| compound | symmetry | case | theory | remark | formation energy [eV] |
|---|---|---|---|---|---|
| Ge7C | Imm2 | neutral Cu_i center, 32-atom supercell, C-rich conditions | PBEsol+D3 | doubtful: it includes the strain energy of another functional's geometry | 0.7 |
| In4SbSe3 | I4/mmm | neutral In vacancy (next to 2 Sb and 4 Se), 32-atom cell, from the pure elements | DFT-PBEsol | - | 0.7 |
| Na2Li2ZrO4 | C2/m | neutral Li_i center, supercell size: 27 atoms, reference: pure elements | vdW-DF-cx | doubtful: it includes the strain energy of another functional's geometry | 1.7 |
| ZrTa2Ir2Ga2 | R-3m | neutral Ir_Ta center, supercell size: 28 atoms, reference: pure elements | PET-OMAD-S (machine-learned potential) | - | -0.7 |
| HfSb2 | P4/nmm | neutral V_Hf center, 24-atom supercell, Sb-rich conditions | optB88-vdW | doubtful: it includes the strain energy of another functional's geometry | 1.3 |
| ScNbGe | I4/mmm | neutral Sc vacancy, 30-atom cell, from the pure elements | PET-MAD-S 1.6 (machine-learned potential) | - | 3.4 |
| ordered MoS1.5Te0.5 | C2/m | neutral Mo_Te center, supercell size: 24 atoms, reference: pure elements | rVV10 | - | 3.9 |
| CaTi2Ir2 | I4/mmm | neutral Ir interstitial, 25-atom cell, from the pure elements | OFR2 | doubtful: it includes the strain energy of another functional's geometry | 0.7 |
| Rb2ReCl6 | Fm-3m | neutral He_i center, supercell size: 36 atoms, reference: pure elements | r2SCAN+D3(BJ)-ATM | not the ground state; doubtful: it includes the strain energy of another functional's geometry | 0.2 |
| LaPd6Bi | P4/mmm | neutral V_La center, supercell size: 32 atoms, reference: pure elements | DFT-PBEsol | - | 4.8 |
| Ni9AlGe2 | P4/mmm | neutral V_Al center, supercell size: 48 atoms, reference: pure elements | DFT-r2SCAN | - | 3.7 |
| Ru5Al6 | C2/m | neutral V_Al center (6-fold site), 33-atom supercell, Al-rich conditions | MACE-MPA-0 (machine-learned potential) | - | 3.4 |
| ordered GaSe0.375S0.625 | P3m1 | neutral S_Se center (site 3 of 3), supercell size: 48 atoms, reference: pure elements | rVV10 | - | -0.5 |
| Ti3AuC | Cmcm | neutral Ti_Au center, supercell size: 30 atoms, reference: pure elements | PET-OMat-S (machine-learned potential) | - | 1.7 |
| Au2AgZn | P4/mmm | neutral Au_Zn center, supercell size: 32 atoms, reference: pure elements | DFT-r2SCAN | - | 0.7 |
| HfZrTi2Si8 | Pmm2 | neutral Ti vacancy (site 1 of 2), 48-atom cell, from the pure elements | DFT-HSE06 | doubtful: it includes the strain energy of another functional's geometry | 3.2 |
| ordered Ag3In0.5Al0.5 | R-3 | neutral In_Al center, supercell size: 32 atoms, reference: pure elements | TM | doubtful: it includes the strain energy of another functional's geometry | -0.4 |
| ordered Cd0.75Hg0.25Te | Pmm2 | neutral V_Te center (next to 2 Cd and 2 Hg), supercell size: 32 atoms, reference: pure elements | DFT-r2SCAN | - | 2.0 |
| Sc2ZrNiCu2Al3 | Amm2 | neutral Sc_Cu center, supercell size: 36 atoms, reference: pure elements | r2SCAN+rVV10+SOC | doubtful: it includes the strain energy of another functional's geometry | 2.5 |
| MnN4H8Cl2 | C2/m | neutral Mn_Cl center, supercell size: 30 atoms, reference: pure elements | WC | doubtful: it includes the strain energy of another functional's geometry | 7.2 |
| HfTi4Se8Te2 | P-3m1 | neutral H_i center, supercell size: 45 atoms, reference: pure elements | PET-MAD-S 1.6 (machine-learned potential) | doubtful: it includes the strain energy of another functional's geometry | 0.3 |
| Mg2Cd2S3Se | Cmmm | neutral Cd_Mg center, supercell size: 32 atoms, reference: pure elements | DFT-r2SCAN | - | 1.8 |
| KYIn2Br6 | R3 | neutral Y-on-In antisite (site 2 of 2), 30-atom cell, from the pure elements | DFT-r2SCAN | - | -0.2 |
| La2Pd4Ge3Si | P-4m2 | neutral V_Ge center (5-fold site), supercell size: 30 atoms, reference: pure elements | DFT-PBEsol | - | 2.7 |
| TiTaWMo | F-43m | neutral Mo vacancy, 32-atom cell, from the pure elements | DFT-PBEsol | - | 2.8 |
| TaNb2MoCo12 | I4mm | neutral Mo_Co center (site 3 of 4), supercell size: 32 atoms, reference: pure elements | DFT-r2SCAN | - | 1.1 |
| NaScPb2O6 | R3 | neutral Sc_i center, supercell size: 30 atoms, reference: pure elements | DFT (LDA) | doubtful: it includes the strain energy of another functional's geometry | -6.5 |
| Hf4C3S | R-3m | neutral C_S center, supercell size: 32 atoms, reference: pure elements | DFT-HSE06 | doubtful: it includes the strain energy of another functional's geometry | 2.2 |
| Hf2CoCu3Al2 | P3m1 | neutral V_Al center (next to 3 Co and 3 Cu), supercell size: 32 atoms, reference: pure elements | DFT-HSE06 | doubtful: it includes the strain energy of another functional's geometry | 3.6 |
| Ta4Nb3V | P4/mmm | neutral Nb_V center, supercell size: 32 atoms, reference: pure elements | r2SCAN+D3(BJ) | - | 0.0 |
| Sc3Si5 | P31m | neutral V_Si center (3-fold site), 24-atom supercell, Sc-rich conditions | MACE-MPA-0 (machine-learned potential) | - | -0.2 |
| ordered ScTe0.25Se0.75 | Pmmm | neutral V_Sc center (site 1 of 3), supercell size: 32 atoms, reference: pure elements | DFT-PBEsol | - | 0.3 |